## Pd2AgZn6 intermetallic in P-62m
HSE06 hybrid DFT results
density of states within about 0.2 eV of the Fermi energy: 0.237 states/eV per atom

## In2Al2PN3 in P3m1
HSE06 hybrid DFT results
density of states within about 0.2 eV of the Fermi energy: 0.037 states/eV per atom

## WPt5 in P-62m, at 6 GPa
r2SCAN+SOC results
density of states within about 0.2 eV of the Fermi energy: 0.976 states/eV per atom

## In4Sn intermetallic in C2/m, ε_biax = +0.75% in the (001) plane
AM05 results
density of states within about 0.2 eV of the Fermi energy: 0.441 states/eV per atom
total energy per atom referenced to zero strain: 0.816 meV atom⁻¹
mean in-plane stress (negative in compression): 0.646 GPa

## TiNbSi2 (titanium niobium silicide) in Immm
r2SCAN meta-GGA results
density of states within about 0.2 eV of the Fermi energy: 0.430 states/eV per atom
avg. Fermi velocity vF: 5.804 10⁵ m/s
Drude ħω_p (rms average over x, y and z): 5.351 eV
direction-averaged ρλ: 11.82 10⁻¹⁶ Ω m²

## MgPdTe in F-43m
LAK results
density of states within about 0.2 eV of the Fermi energy: 0.052 states/eV per atom

## TaMoCuPt intermetallic in Pmmm, lattice parameters set to TaMoIrPt values
r2SCAN meta-GGA results
density of states within about 0.2 eV of the Fermi energy: 0.763 states/eV per atom
avg. Fermi velocity vF: 4.293 10⁵ m/s
Drude ħω_p (rms average over x, y and z): 5.661 eV
direction-averaged ρλ: 8.504 10⁻¹⁶ Ω m²

## Ti2MoC (titanium molybdenum carbide) in C2/m
r2SCAN meta-GGA results
density of states within about 0.2 eV of the Fermi energy: 0.684 states/eV per atom
avg. Fermi velocity vF: 3.165 10⁵ m/s
Drude ħω_p (rms average over x, y and z): 4.453 eV
direction-averaged ρλ: 10.60 10⁻¹⁶ Ω m²

## Ga2As2STe5 in R3m
BEEF-vdW results
density of states within about 0.2 eV of the Fermi energy: 0.262 states/eV per atom

## hcp Ag in P63/mmc, +1% biaxial strain in the (11-20) plane
WC results
density of states within about 0.2 eV of the Fermi energy: 0.283 states/eV per atom
avg. Fermi velocity vF: 13.50 10⁵ m/s

## Nb3Co2Ga3 intermetallic in P-62m
DFT (PBEsol) results
density of states within about 0.2 eV of the Fermi energy: 0.656 states/eV per atom
degree of spin polarisation around EF: 2.49 %
modulus of rigidity (Hill average): 75.42 GPa
VRH Young's modulus: 197.9 GPa
elastic stiffness coefficient c11: 267.3 GPa
elastic stiffness coefficient c12: 109.6 GPa

## SrPd2P2 (strontium palladium phosphide) in I4/mmm
DFT-LDA results
density of states within about 0.2 eV of the Fermi energy: 0.358 states/eV per atom